Simulation summary

* orthorhombic Si2CGe [No. 31], (100) facet, t_film = 8.5 Å: PBEsol mean distance to the closest neighbouring atom 1.997 Å, height difference between the highest and lowest nuclei in the film 8.114 Å, closest atom–atom distance 1.805 Å
* γ′-NbCo3: PBE electronic density of states near the Fermi level (within about 0.2 eV) 0.972 states/eV per atom, mean Fermi velocity ⟨vF⟩ 2.644 10⁵ m/s
* tetragonal ordered Hf0.5Ti0.5O2 [No. 119]: HSE06 computed energy band gap 3.65 eV [observed: Hf0.5Ti0.5O2 (orthorhombic, Pbcn): optical gap 3.42 eV (film, as deposited, indirect allowed transition, XPS Hf:Ti 0.48:0.52, optical absorption)]
* α-quartz silica [No. 154], (0001) facet, t_film = 5.5 Å: PBE electron affinity χ 4.62 eV [observed: SiO2 (amorphous): electron affinity 0.9 eV (298 K)]
* ZrO2 [P42/nmc], Nb substituting for Zr, under -0.5% of biaxial strain in the (001) plane, 12.5% Nb: PBEsol computed widest band gap in the vicinity of the Fermi level 3.480 eV, computed energy separation between the highest filled and lowest empty states 0.000 eV [observed: undoped ZrO2 (tetragonal, P42/nmc): band gap 5.8 eV]
* rhombohedral ordered Sn0.75Ge0.25Te [No. 160]: PBEsol a 8.778 Å, c lattice constant 10.85 Å, volumetric mass density 6.459 g/cc, mean distance to the closest neighbouring atom 2.964 Å, avg. distance from Te to its 6 NNs 3.118 Å
* tetragonal YVAl6 [No. 107], (100) facet, t_film = 4.0 Å: PBEsol workfunction 3.88 eV
* hexagonal BN (boron nitride) [No. 187], free-standing 2D crystal, layer count 1: rev-vdW-DF2 cleaving energy 0.34 J m-2
* orthorhombic LiSbF2Br2 [No. 31], (100) facet, t_film = 7.8 Å: PBEsol computed energy band gap 3.10 eV
* cubic Si4Ge3C [No. 215]: GFN1-xTB (tight binding) volume per atom 19.5 Å³/atom
* orthorhombic Ta4Mo2SiCN4 [No. 44]: PBEsol electronic density of states near the Fermi level (within about 0.4 eV) 0.354 states/eV per atom
* trigonal SnGe2 [No. 156], substitutional B on the Ge site (next to 4 Ge), substitution level 1/16: PBE (remark: doubtful: it includes the strain energy of another functional's geometry) ΔE_sub 1.51 eV